First-principles data

Compound; Symmetry; Case; Theory; Remark; Result
hexagonal BiRa2LiSe; No. 194; -; HSE06 hybrid DFT; -; calculated band gap 1.33 eV
Y4Ga2N; I4/mmm; -; r2SCAN meta-GGA; -; energy of formation -0.94 eV/atom
tetragonal PtFe2; No. 139; -; r2SCAN meta-GGA; -; energy of formation -0.20 eV/atom
Co27Ag20Ge25Si; P-62m; -; r2SCAN meta-GGA; the magnetic order is undecided; net moment 0.00 μB/atom
Ba4Ta2Se9; C2/c; -; r2SCAN meta-GGA; -; calculated least direct gap 1.35 eV
KBa3Sb2BO3; P-6m2; interstitial H; r²SCAN, against HSE06's band edges; -; "defect's donor level, below the conduction-band bottom 0.54 eV; defect's deepest level, from the nearer band edge 0.54 eV; formation energy of interstitial H⁺ at the valence-band top 0.78 eV"
NaLi5Ga7AlSb2Te12; P1; -; the study of doping limits (r²SCAN, against HSE06's band edges); -; n-type doping limit below the conduction-band bottom 0.99 eV
monoclinic Hf7Ge16SiO48; No. 3; -; HSE06 hybrid DFT; -; "density 5.39 g/cm³; energy above competing phases 55 meV/atom"
half-Heusler CoHfAs; -; (110) face, NM calculation; r2SCAN meta-GGA; -; surface energy 2.09 J/m2
rhombohedral Ta2NaKO6; No. 160; -; HSE06 hybrid DFT; -; volume 12.5 Å³/atom
SrBiO2Cl; Cmcm; -; r²SCAN+rVV10; -; volume 19.6 Å³/atom
monoclinic BiSb3S6; No. 11; -; r²SCAN+rVV10; -; "shear modulus 17 GPa; Young's modulus 44 GPa"